Computed values

Within r2SCAN meta-GGA, trigonal Ba<sub>3</sub>Lu<sub>2</sub>UO<sub>9</sub> in P-3m1 is found to have an electrons per atom (filled shells, Ba 5p) of 5.9, a band centre from the valence band top (filled shells, Ba 5p) of -11.48 eV, an electrons per atom (filled shells, Lu 5d) of 1.4, a band centre from the valence band top (filled shells, Lu 5d) of -2.51 eV, an electrons per atom (filled shells, Lu 4f) of 14 and a band centre from the valence band top (filled shells, Lu 4f) of -1.38 eV.
monoclinic Au<sub>8</sub>In<sub>2</sub>Sb in C2/m was studied in r2SCAN meta-GGA, where its electrons per atom (filled shells, Sb 5s) equals 1.8, its band centre from the Fermi level (filled shells, Sb 5s) equals -9.46 eV, its electrons per atom (filled shells, Sb 5p) equals 3.5 and its band centre from the Fermi level (filled shells, Sb 5p) equals -3.71 eV.
Within r2SCAN meta-GGA, tetragonal PdRhGeO<sub>6</sub> in P4<sub>2</sub>nm is found to have an electrons per atom (filled shells, Pd 4d) of 7.8, a band centre from the valence band top (filled shells, Pd 4d) of -4.56 eV, an electrons per atom (filled shells, Rh 4d) of 6.9, a band centre from the valence band top (filled shells, Rh 4d) of -3.60 eV, an electrons per atom (filled shells, Ge 4s) of 0.6 and a band centre from the valence band top (filled shells, Ge 4s) of -8.82 eV.
Within r2SCAN+rVV10, tetragonal In<sub>4</sub>GaI<sub>5</sub> in I4/m is found to have an electrons per atom (filled shells, In 5s) of 1.9, a band centre from the valence band top (filled shells, In 5s) of -3.45 eV, an electrons per atom (filled shells, In 5p) of 1.0, an electrons per atom (filled shells, Ga 4s) of 2.0, a band centre from the valence band top (filled shells, Ga 4s) of -4.33 eV and an electrons per atom (filled shells, Ga 4p) of 1.1.
Within r2SCAN+rVV10, monoclinic Ba<sub>3</sub>Cd<sub>2</sub>As<sub>4</sub> in C2/m is found to have an electrons per atom (filled shells, As 4p) of 4.6 and a band centre from the Fermi level (filled shells, As 4p) of -2.13 eV.
orthorhombic MgZnTe<sub>2</sub> in Pna2<sub>1</sub> was studied in r2SCAN+rVV10, where its electrons per atom (filled shells, Zn 3d) equals 10, its band centre from the valence band top (filled shells, Zn 3d) equals -6.54 eV, its electrons per atom (filled shells, Te 5s) equals 1.9, its band centre from the valence band top (filled shells, Te 5s) equals -10.58 eV, its electrons per atom (filled shells, Te 5p) equals 5.2 and its band centre from the valence band top (filled shells, Te 5p) equals -1.92 eV.
LaY3Ga4 in P4/mmm was studied in r2SCAN meta-GGA, where its electrons per atom (filled shells, Ga 4s) equals 1.2, its band centre from the Fermi level (filled shells, Ga 4s) equals -6.30 eV, its electrons per atom (filled shells, Ga 4p) equals 2.1 and its band centre from the Fermi level (filled shells, Ga 4p) equals -1.94 eV.
trigonal Fr<sub>3</sub>NaCd<sub>2</sub>F<sub>9</sub> in P-3m1 was studied in r2SCAN meta-GGA, where its electrons per atom (filled shells, Cd 4d) equals 9.8, its band centre from the Fermi level (filled shells, Cd 4d) equals -5.47 eV, its electrons per atom (filled shells, F 2p) equals 5.7 and its band centre from the Fermi level (filled shells, F 2p) equals -1.38 eV.
Within r2SCAN meta-GGA, tetragonal LaRh<sub>4</sub>Sn<sub>6</sub> in I-42m is found to have an electrons per atom (filled shells, La 5d) of 2.1, a band centre from the Fermi level (filled shells, La 5d) of -3.13 eV, an electrons per atom (filled shells, La 4f) of 0.2, a band centre from the Fermi level (filled shells, La 4f) of -2.13 eV, an electrons per atom (filled shells, Rh 4d) of 8.5 and a band centre from the Fermi level (filled shells, Rh 4d) of -3.08 eV.
monoclinic La<sub>2</sub>YZrP<sub>4</sub> in P2/m was studied in r2SCAN meta-GGA, where its electrons per atom (filled shells, La 5d) equals 2.1, its electrons per atom (filled shells, La 4f) equals 0.2, its band centre from the Fermi level (filled shells, La 4f) equals -2.08 eV, its electrons per atom (filled shells, Y 4d) equals 2.0, its electrons per atom (filled shells, Zr 4d) equals 2.7 and its electrons per atom (filled shells, P 3p) equals 3.9.
Within r2SCAN meta-GGA, ScCrAs2 in R-3m is found to have an electrons per atom (filled shells, Sc 3d) of 1.8, a band centre from the Fermi level (filled shells, Sc 3d) of -2.85 eV, an electrons per atom (filled shells, Cr 3d) of 4.9, a band centre from the Fermi level (filled shells, Cr 3d) of -2.49 eV, an electrons per atom (filled shells, As 4s) of 1.6 and a band centre from the Fermi level (filled shells, As 4s) of -11.24 eV.
tetragonal MnRuSi<sub>2</sub> in P4/mmm was studied in r2SCAN meta-GGA, where its electrons per atom (filled shells, Mn 3d) equals 6.3, its band centre from the Fermi level (filled shells, Mn 3d) equals -1.86 eV, its electrons per atom (filled shells, Ru 4d) equals 7.6, its band centre from the Fermi level (filled shells, Ru 4d) equals -3.10 eV, its electrons per atom (filled shells, Si 3p) equals 2.7 and its band centre from the Fermi level (filled shells, Si 3p) equals -5.17 eV.
Within r2SCAN meta-GGA, orthorhombic Sc<sub>2</sub>ZrRu<sub>2</sub> in Cmmm is found to have an electrons per atom (filled shells, Sc 3d) of 1.7, a band centre from the Fermi level (filled shells, Sc 3d) of -1.77 eV, an electrons per atom (filled shells, Zr 4d) of 2.9, a band centre from the Fermi level (filled shells, Zr 4d) of -2.83 eV, an electrons per atom (filled shells, Ru 4d) of 7.5 and a band centre from the Fermi level (filled shells, Ru 4d) of -2.44 eV.
Within r2SCAN meta-GGA, Hf2FeIr2CuGa2 in P-4m2 is found to have an electrons per atom (filled shells, Hf 5d) of 3.1, a band centre from the Fermi level (filled shells, Hf 5d) of -3.09 eV, an electrons per atom (filled shells, Fe 3d) of 6.8, a band centre from the Fermi level (filled shells, Fe 3d) of -2.04 eV, an electrons per atom (filled shells, Ir 5d) of 8.0 and a band centre from the Fermi level (filled shells, Ir 5d) of -3.21 eV.
triclinic C<sub>17</sub>H<sub>14</sub>N<sub>2</sub>O in P-1 was studied in r2SCAN+rVV10, where its electrons per atom (filled shells, N 2p) equals 3.6 and its band centre from the valence band top (filled shells, N 2p) equals -3.82 eV.
rhombohedral KCd(NO<sub>2</sub>)<sub>3</sub> in R3 was studied in r2SCAN meta-GGA, where its electrons per atom (filled shells, O 2p) equals 4.5 and its band centre from the valence band top (filled shells, O 2p) equals -4.30 eV.
Within r2SCAN+rVV10, NaVO2(IO3)2·H2O in P21 is found to have an electrons per atom (filled shells, V 3d) of 3.0, a band centre from the valence band top (filled shells, V 3d) of -2.84 eV, an electrons per atom (filled shells, H 1s) of 0.4, a band centre from the valence band top (filled shells, H 1s) of -6.54 eV, an electrons per atom (filled shells, I 5p) of 2.2 and a band centre from the valence band top (filled shells, I 5p) of -5.11 eV.
BaMgSnSb2 in Cmc21 was studied in r2SCAN+rVV10, where its electrons per atom (filled shells, Ba 5p) equals 6.0, its band centre from the Fermi level (filled shells, Ba 5p) equals -14.26 eV, its electrons per atom (filled shells, Sn 5s) equals 1.8, its band centre from the Fermi level (filled shells, Sn 5s) equals -6.75 eV, its electrons per atom (filled shells, Sn 5p) equals 2.3 and its electrons per atom (filled shells, Sb 5s) equals 1.8.
Within r2SCAN+U+rVV10, orthorhombic Cr<sub>3</sub>Cl<sub>5</sub>F in Cmmm is found to have an electrons per atom (filled shells, Cr 3d) of 4.5, a band centre from the valence band top (filled shells, Cr 3d) of -1.75 eV, an electrons per atom (filled shells, Cl 3p) of 5.5, a band centre from the valence band top (filled shells, Cl 3p) of -3.95 eV, an electrons per atom (filled shells, F 2p) of 5.7 and a band centre from the valence band top (filled shells, F 2p) of -5.69 eV.
rhombohedral FeAgZn<sub>2</sub> in R-3m was studied in r2SCAN meta-GGA, where its electrons per atom (filled shells, Fe 3d) equals 6.8, its band centre from the Fermi level (filled shells, Fe 3d) equals -2.66 eV, its electrons per atom (filled shells, Ag 4d) equals 9.9, its band centre from the Fermi level (filled shells, Ag 4d) equals -5.40 eV, its electrons per atom (filled shells, Zn 3d) equals 10 and its band centre from the Fermi level (filled shells, Zn 3d) equals -7.71 eV.
Within r2SCAN meta-GGA, hexagonal Sc<sub>4</sub>SbS<sub>3</sub> in P6<sub>3</sub>/mmc is found to have an electrons per atom (filled shells, Sc 3d) of 2.0, a band centre from the Fermi level (filled shells, Sc 3d) of -3.14 eV, an electrons per atom (filled shells, Sb 5s) of 1.6, a band centre from the Fermi level (filled shells, Sb 5s) of -9.63 eV, an electrons per atom (filled shells, Sb 5p) of 3.9 and a band centre from the Fermi level (filled shells, Sb 5p) of -2.74 eV.
Within r2SCAN meta-GGA, orthorhombic La<sub>3</sub>Pd<sub>2</sub>Pt in Cmmm is found to have an electrons per atom (filled shells, La 5d) of 2.1, a band centre from the Fermi level (filled shells, La 5d) of -2.58 eV, an electrons per atom (filled shells, La 4f) of 0.2, a band centre from the Fermi level (filled shells, La 4f) of -2.38 eV, an electrons per atom (filled shells, Pd 4d) of 9.3 and a band centre from the Fermi level (filled shells, Pd 4d) of -3.24 eV.
wadeite-type K<sub>2</sub>HfSi<sub>3</sub>O<sub>9</sub> was studied in r2SCAN meta-GGA, where its electrons per atom (filled shells, K 3p) equals 6.0, its band centre from the valence band top (filled shells, K 3p) equals -11.42 eV, its electrons per atom (filled shells, Hf 5d) equals 1.7, its band centre from the valence band top (filled shells, Hf 5d) equals -3.07 eV, its electrons per atom (filled shells, Si 3p) equals 0.9 and its band centre from the valence band top (filled shells, Si 3p) equals -4.11 eV.
Within r2SCAN+U, Fe10OF19 in Amm2 is found to have an electrons per atom (filled shells, Fe 3d) of 6.1, a band centre from the valence band top (filled shells, Fe 3d) of -3.81 eV, an electrons per atom (filled shells, O 2p) of 5.2, a band centre from the valence band top (filled shells, O 2p) of -3.58 eV, an electrons per atom (filled shells, F 2p) of 5.7 and a band centre from the valence band top (filled shells, F 2p) of -5.75 eV.